Simulation summary

the cleavage of the Si–Ge bond by aqueous F⁻ in the SiH₂(GeH₃)-GeH₃ cluster model of SiGe (3 added explicit waters, c(etchant) = 1 mol/L, along the associative path) was studied in ωB97M-V/SMD//B3LYP-D4 (remark: this method missed its lab check; ωB97M-V's barriers for Ge and SiGe are far above those from measured etch rates), where its maximum Gibbs energy rise from the reactants or any minimum to a later transition state at 25 °C equals 77.5 kJ mol⁻¹, its log10 of the pseudo-first-order Eyring rate constant per bond in s⁻¹ at 25 °C and 1 mol/L etchant equals -0.8 and its log10 of the bimolecular Eyring rate constant per bond (L mol⁻¹ s⁻¹, 25 °C, dilute limit) equals -0.8.

HF₂⁻ attack on SiH(OH)₂–OSiH₃ (molecular model of HSQ) in water with cleavage of the Si–O bond (3 added explicit waters, c(etchant) = 1 mol/L, along the associative path) was studied in ωB97M-V/C-PCM//B3LYP-D4 (remark: this method missed its lab check), where its maximum Gibbs energy rise from the reactants or any minimum to a later transition state at 25 °C equals 40.4 kJ mol⁻¹ and its log10 of the pseudo-first-order Eyring rate constant per bond in s⁻¹ at 25 °C and 1 mol/L etchant equals 5.7.

aqueous Si–Cl bond cleavage in Si(OH)₃-Cl by H2O with the assistance of HF (3 additional explicit water molecules, 1 M etchant, direct pathway without adduct formation) was studied in PBE0-D3(BJ)/SMD//B3LYP-D4 (remark: this method missed its lab check), where its maximum Gibbs energy rise from the reactants or any minimum to a later transition state at 25 °C equals 53.9 kJ mol⁻¹ and its log10 of the pseudo-first-order Eyring rate constant per bond in s⁻¹ at 25 °C and 1 mol/L etchant equals 3.4.

Within LC-ωPBE-D3(BJ)/SMD//B3LYP-D4, the aqueous cleavage of the Sn-O bond of Sn(OH)3-OGa(OH)2(H2O) (a cluster model of an oxide of In, Ga, Zn or Sn, such as IGZO or ITO) by HF with H3O⁺ (3 extra explicit H2O, [preassociated etchant] = 1 M, via initial coordination of the entering group to the metal) (remark: this method missed its lab check; the metal has fewer neighbors than in many solids, so may react far more easily than its film; the metal may hold too few waters; ωB97M-V's barriers on metals are below measured ones; forms with a further bridge, which can be much lower, were left out) is found to have a maximum Gibbs energy rise from the reactants or any minimum to a later transition state at 25 °C of 55.5 kJ mol⁻¹ and a base-10 logarithm of the per-bond Eyring rate in s⁻¹ at 25 °C and a pre-associated etchant concentration of 1 mol L⁻¹ of 3.1.

Within PBE0-D3(BJ)/SMD//B3LYP-D4, the aqueous cleavage of the P-O bond of [PH(O)2-OCH2CH3]⁻ by acid hydrolysis with H3O⁺ (3 additional explicit water molecules, 1 M etchant, direct pathway without adduct formation) (remark: this method missed its lab check) is found to have a maximum Gibbs energy rise from the reactants or any minimum to a later transition state at 25 °C of 113.1 kJ mol⁻¹ and a log10 of the pseudo-first-order Eyring rate constant per bond in s⁻¹ at 25 °C and 1 mol/L etchant of -7.0.

the breaking of the silicon–germanium bond of SiH₂(GeH₃)-GeH₃, a cluster mimicking SiGe, by the F⁻ anion with the NH₄⁺ cation in water (3 additional explicit water molecules, 1 M preassociated etchant, direct pathway without adduct formation) was studied in LC-ωPBE-D3(BJ)/SMD//B3LYP-D4 (remark: this method missed its lab check; rough, as its top isn't a saddle; a lower path may exist; ωB97M-V's barriers for Ge and SiGe are far above those from measured etch rates), where its maximum Gibbs energy rise from the reactants or any minimum to a later transition state at 25 °C equals 116.8 kJ mol⁻¹ and its base-10 logarithm of the per-bond Eyring rate in s⁻¹ at 25 °C and a pre-associated etchant concentration of 1 mol L⁻¹ equals -7.7.

Within LC-ωPBE-D3(BJ)/SMD//B3LYP-D4, the aqueous cleavage of the Zn-O bond of Zn(OH)(H2O)2-OGa(OH)2(H2O) (a cluster model of an oxide of In, Ga, Zn or Sn, such as IGZO or ITO) by water (3 further explicit waters, in pure water, hydrolysis) (remark: this method missed its lab check; the metal has fewer neighbors than in many solids, so may react far more easily than its film; the metal may hold too few waters; ωB97M-V's barriers on metals are below measured ones; forms with a further bridge, which can be much lower, were left out) is found to have a maximum Gibbs energy rise from the reactants or any minimum to a later transition state at 25 °C of 36.0 kJ mol⁻¹ and a log10 of the Eyring rate constant per bond (s⁻¹) in pure water at 25 °C of 6.5.

Si-N bond breaking in silicon nitride (modeled by the cluster Si(NH₂)₃-N(SiH₃)₂) by an aqueous etchant of HF plus H₃PO₄ (associative route in 1 M pre-associated etchant with 3 extra explicit solvent waters, an alternative to the lowest-lying route located) was studied in LC-ωPBE-D3(BJ)/SMD//B3LYP-D4 (remark: this method missed its lab check; ωB97M-V's Si-N barriers are far below those from measured etch rates), where its maximum Gibbs energy rise from the reactants or any minimum to a later transition state at 25 °C equals 131.6 kJ mol⁻¹.

Si–Ge bond scission in aqueous Si(GeH₃)(OH)₂-GeH₃, a molecular model of SiGe, by H2O with the aid of H₃PO₄ (3 added explicit waters, c(etchant) = 1 mol/L, along the associative path) was studied in ωB97M-V/C-PCM//B3LYP-D4 (remark: this method missed its lab check; ωB97M-V's barriers for Ge and SiGe are far above those from measured etch rates), where its maximum Gibbs energy rise from the reactants or any minimum to a later transition state at 25 °C equals 81.9 kJ mol⁻¹ and its log10 of the pseudo-first-order Eyring rate constant per bond in s⁻¹ at 25 °C and 1 mol/L etchant equals -1.6.

wet-chemical Si-Si bond oxidation by aqueous peracetic acid in a Si(SiH₃)(OH)F-SiH₃ cluster representing silicon (stepwise oxidative pathway, 1 M etchant, 3 added explicit waters) was studied in ωB97M-V/C-PCM//B3LYP-D4 (remark: this method missed its lab check), where its maximum Gibbs energy rise from the reactants or any minimum to a later transition state at 25 °C equals 74.8 kJ mol⁻¹ and its log10 of the pseudo-first-order Eyring rate constant per bond in s⁻¹ at 25 °C and 1 mol/L etchant equals -0.3.

Within ωB97M-V/C-PCM//B3LYP-D4, the cleavage of the Si–O bond by HCl in water for the Si(OH)₂F-OSiH₃ cluster model of SiO₂ (associative route in 1 M pre-associated etchant with 3 extra explicit solvent waters, an alternative to the lowest-lying route located) (remark: this method missed its lab check) is found to have a maximum Gibbs energy rise from the reactants or any minimum to a later transition state at 25 °C of 88.3 kJ mol⁻¹.

Within PBE0-D3(BJ)/SMD//B3LYP-D4, the Si–Si bond-breaking reaction of HF₂⁻ with SiH₃-SiH₃, a cluster model for silicon, in water (3 added explicit waters, c(etchant) = 1 mol/L, along the associative path) (remark: this method missed its lab check) is found to have a maximum Gibbs energy rise from the reactants or any minimum to a later transition state at 25 °C of 100.3 kJ mol⁻¹ and a log10 of the pseudo-first-order Eyring rate constant per bond in s⁻¹ at 25 °C and 1 mol/L etchant of -4.8.

Within r2SCAN-D4/SMD//B3LYP-D4, the aqueous-phase reaction of HF₂⁻ with GeH₂(OH)-GeH₃ (Ge cluster model) that breaks the Ge-Ge bond (plus 3 explicit H2O, etchant conc. 1 M, proceeding associatively on a path other than the lowest found) (remark: this method missed its lab check; ωB97M-V's barriers for Ge and SiGe are far above those from measured etch rates) is found to have a maximum Gibbs energy rise from the reactants or any minimum to a later transition state at 25 °C of 118.6 kJ mol⁻¹.

Within r2SCAN-D4/SMD//B3LYP-D4, the aqueous-phase oxidation by the HO₂⁻ anion of the Si-Si bond in SiF₂-Si on a silicon (100) surface modeled by an edge of a ten-atom silicon cage with H termination (extra explicit H2O: 3, etchant: 1 mol/L, path: alternative to lowest found, mechanism: multistep oxidation) (remark: this method missed its lab check; rough, as a constrained structure stands in for a saddle) is found to have a maximum Gibbs energy rise from the reactants or any minimum to a later transition state at 25 °C of 34.1 kJ mol⁻¹.

the aqueous cleavage of the Si-O bond of SiF3-OSiH3 (a cluster model of SiO2) by H3PO4 (3 further explicit waters, etchant at 1 mol/L, an alternative to the lowest path found, associative path) was studied in PBE0-D3(BJ)/SMD//B3LYP-D4 (remark: this method missed its lab check; rough, as a constrained structure stands in for a saddle), where its maximum Gibbs energy rise from the reactants or any minimum to a later transition state at 25 °C equals 48.0 kJ mol⁻¹.

Si–N bond cleavage by aqueous OH⁻ in the silicon nitride cluster model Si(NHSiH₃)₃-NH₂ (3 added explicit waters, c(etchant) = 1 mol/L, along the associative path) was studied in PBE0-D3(BJ)/SMD//B3LYP-D4 (remark: this method missed its lab check; ωB97M-V's Si-N barriers are far below those from measured etch rates), where its maximum Gibbs energy rise from the reactants or any minimum to a later transition state at 25 °C equals 57.7 kJ mol⁻¹ and its log10 of the pseudo-first-order Eyring rate constant per bond in s⁻¹ at 25 °C and 1 mol/L etchant equals 2.7.

the aqueous cleavage of the Si-O bond of Si(OPO(OH)2)(OSiH3)2-OSiH3 (a cluster model of SiO2) by HF2⁻ (plus 3 explicit H2O, etchant conc. 1 M, proceeding associatively on a path other than the lowest found) was studied in PBE0-D3(BJ)/SMD//B3LYP-D4 (remark: this method missed its lab check), where its maximum Gibbs energy rise from the reactants or any minimum to a later transition state at 25 °C equals 35.3 kJ mol⁻¹.

the aqueous oxidation of the Si-Si bond of SiF3-Si(SiH3)3 (a cluster model of silicon) by H2O2 (3 further explicit waters, etchant at 1 mol/L, multistep oxidation) was studied in ωB97M-V/C-PCM//B3LYP-D4 (remark: this method missed its lab check), where its maximum Gibbs energy rise from the reactants or any minimum to a later transition state at 25 °C equals 68.1 kJ mol⁻¹ and its log10 of the pseudo-first-order Eyring rate constant per bond in s⁻¹ at 25 °C and 1 mol/L etchant equals 0.9.

the aqueous cleavage of the B-O bond of BF2-OSi(OH)3 (a cluster model of borosilicate glass) by HF with H3O⁺ (3 further explicit waters, etchant at 1 mol/L, its parts already together, associative path) was studied in PBE0-D3(BJ)/SMD//B3LYP-D4 (remark: this method missed its lab check; rough, as its top isn't a saddle), where its maximum Gibbs energy rise from the reactants or any minimum to a later transition state at 25 °C equals 64.3 kJ mol⁻¹ and its base-10 logarithm of the per-bond Eyring rate in s⁻¹ at 25 °C and a pre-associated etchant concentration of 1 mol L⁻¹ equals 1.5.

Within DLPNO-CCSD(T)/CBS//B3LYP-D4 plus ωB97M-V/SMD solvation, the aqueous cleavage of the Si-P bond of SiH2(OH)-PH2 (a cluster model of phosphorus-doped silicon) by water (3 additional explicit water molecules, pure water, direct pathway without an adduct, not the lowest path found) (remark: this method missed its lab check; rough, as a constrained structure stands in for a saddle) is found to have a maximum Gibbs energy rise from the reactants or any minimum to a later transition state at 25 °C of 119.9 kJ mol⁻¹.

Within ωB97M-V/SMD//B3LYP-D4, the aqueous cleavage of the Si-Si bond of Si(OSiH3)(SiH3)2-SiH3 (a cluster model of silicon under its native oxide) by water (3 further explicit waters, in pure water, an alternative to the lowest path found, associative path) (remark: this method missed its lab check) is found to have a maximum Gibbs energy rise from the reactants or any minimum to a later transition state at 25 °C of 117.8 kJ mol⁻¹.

Within LC-ωPBE-D3(BJ)/SMD//B3LYP-D4, the aqueous cleavage of the Si-N bond of Si(NHSiH3)(NH2)2-NHSiH3 (a cluster model of silicon nitride) by F⁻ (3 further explicit waters, etchant at 1 mol/L, associative path) (remark: this method missed its lab check; ωB97M-V's Si-N barriers are far below those from measured etch rates) is found to have a maximum Gibbs energy rise from the reactants or any minimum to a later transition state at 25 °C of 88.0 kJ mol⁻¹ and a log10 of the pseudo-first-order Eyring rate constant per bond in s⁻¹ at 25 °C and 1 mol/L etchant of -2.6.

Within LC-ωPBE-D3(BJ)/SMD//B3LYP-D4, the aqueous cleavage of the Si-N bond of Si(OH)3-N(CH3)2 (a cluster model of SiCN) by HF2⁻ (3 further explicit waters, etchant at 1 mol/L, associative path) (remark: this method missed its lab check; ωB97M-V's Si-N barriers are far below those from measured etch rates) is found to have a maximum Gibbs energy rise from the reactants or any minimum to a later transition state at 25 °C of 29.4 kJ mol⁻¹ and a log10 of the pseudo-first-order Eyring rate constant per bond in s⁻¹ at 25 °C and 1 mol/L etchant of 7.6.

the reaction in which peroxyacetic acid oxidizes the Si–Ge bond of Si(OSiH₃)(GeH₃)₂-GeH₃, a molecular model of SiGe underneath its native oxide, in water (extra explicit H2O: 3, etchant: 1 mol/L, mechanism: one-step oxidation) was studied in ωB97M-V/C-PCM//B3LYP-D4 (remark: this method missed its lab check; ωB97M-V's barriers for Ge and SiGe are far above those from measured etch rates), where its maximum Gibbs energy rise from the reactants or any minimum to a later transition state at 25 °C equals 115.6 kJ mol⁻¹ and its log10 of the pseudo-first-order Eyring rate constant per bond in s⁻¹ at 25 °C and 1 mol/L etchant equals -7.5.

Within DLPNO-CCSD(T)/CBS//B3LYP-D4 plus ωB97M-V/SMD solvation, the splitting of the silicon model compound SiH₂(OH)-SiH₂OH at the Si-Si bond by the F⁻ anion in water (3 added explicit waters, c(etchant) = 1 mol/L, along the associative path) (remark: this method missed its lab check) is found to have a maximum Gibbs energy rise from the reactants or any minimum to a later transition state at 25 °C of 73.8 kJ mol⁻¹ and a log10 of the pseudo-first-order Eyring rate constant per bond in s⁻¹ at 25 °C and 1 mol/L etchant of -0.1.

Within DLPNO-CCSD(T)/CBS//B3LYP-D4 plus ωB97M-V/SMD solvation, the aqueous cleavage of the Si-H bond of Si(SiH3)(NH2)(OH)-H (a cluster model of silicon with nitrogen) by OH⁻ (3 added explicit waters, c(etchant) = 1 mol/L, along the associative path) (remark: this method missed its lab check) is found to have a maximum Gibbs energy rise from the reactants or any minimum to a later transition state at 25 °C of 53.9 kJ mol⁻¹ and a log10 of the pseudo-first-order Eyring rate constant per bond in s⁻¹ at 25 °C and 1 mol/L etchant of 3.3.

Si–O bond cleavage in Si(OSiH₃)₂(OH)-OSiH₃ (a cluster model of SiO₂) by H₂O₂ in aqueous solution with the reagent's O–O bond left intact (plus 3 explicit H2O, etchant conc. 1 M, proceeding associatively on a path other than the lowest found) was studied in ωB97M-V/C-PCM//B3LYP-D4 (remark: this method missed its lab check), where its maximum Gibbs energy rise from the reactants or any minimum to a later transition state at 25 °C equals 89.3 kJ mol⁻¹.

Si–Si bond oxidation by H₂O₂ in water at a SiH(OH)-Si edge site of the H-capped Si10 cage cluster modeling Si(100) (stepwise oxidative pathway, 1 M etchant, 3 added explicit waters) was studied in LC-ωPBE-D3(BJ)/SMD//B3LYP-D4 (remark: this method missed its lab check), where its maximum Gibbs energy rise from the reactants or any minimum to a later transition state at 25 °C equals 105.7 kJ mol⁻¹ and its log10 of the pseudo-first-order Eyring rate constant per bond in s⁻¹ at 25 °C and 1 mol/L etchant equals -5.7.

Si–O bond rupture on acid hydrolysis of Si(OH)₃-OH with H₃O⁺ in aqueous medium (3 added explicit waters, c(etchant) = 1 mol/L, along the associative path) was studied in r2SCAN-D4/SMD//B3LYP-D4 (remark: this method missed its lab check; probably too high, as the hydronium must stay beside the bond), where its maximum Gibbs energy rise from the reactants or any minimum to a later transition state at 25 °C equals 64.9 kJ mol⁻¹ and its log10 of the pseudo-first-order Eyring rate constant per bond in s⁻¹ at 25 °C and 1 mol/L etchant equals 1.4.

Within r2SCAN-D4/SMD//B3LYP-D4, the aqueous cleavage of the Si-N bond of Si(OH)3-NH2 (a cluster model of silicon nitride) by F⁻ (no further explicit waters, etchant at 1 mol/L, associative path) (remark: this method missed its lab check; with so few waters the separated reactants lie too high, so the etchant seems too reactive; ωB97M-V's Si-N barriers are far below those from measured etch rates) is found to have a maximum Gibbs energy rise from the reactants or any minimum to a later transition state at 25 °C of 54.5 kJ mol⁻¹ and a log10 of the pseudo-first-order Eyring rate constant per bond in s⁻¹ at 25 °C and 1 mol/L etchant of 3.3.

Within ωB97M-V/SMD//B3LYP-D4, the aqueous cleavage of the Ge-Ge bond of GeH3-GeH3 (a cluster model of germanium) by F⁻ (3 additional explicit water molecules, 1 M etchant, direct pathway without adduct formation) (remark: this method missed its lab check; ωB97M-V's barriers for Ge and SiGe are far above those from measured etch rates) is found to have a maximum Gibbs energy rise from the reactants or any minimum to a later transition state at 25 °C of 151.6 kJ mol⁻¹, a log10 of the pseudo-first-order Eyring rate constant per bond in s⁻¹ at 25 °C and 1 mol/L etchant of -13.8 and a log10 of the bimolecular Eyring rate constant per bond (L mol⁻¹ s⁻¹, 25 °C, dilute limit) of -13.8.

Within r2SCAN-D4/SMD//B3LYP-D4, the aqueous cleavage of the Si-Si bond of SiH(OSiH3)(SiH3)-SiH3 (a cluster model of silicon's native oxide) by F⁻ (3 further explicit waters, etchant at 1 mol/L, associative path) (remark: this method missed its lab check; B3LYP-D4 and ωB97M-V disagree, so the saddle may be misplaced) is found to have a maximum Gibbs energy rise from the reactants or any minimum to a later transition state at 25 °C of 69.0 kJ mol⁻¹ and a log10 of the pseudo-first-order Eyring rate constant per bond in s⁻¹ at 25 °C and 1 mol/L etchant of 0.7.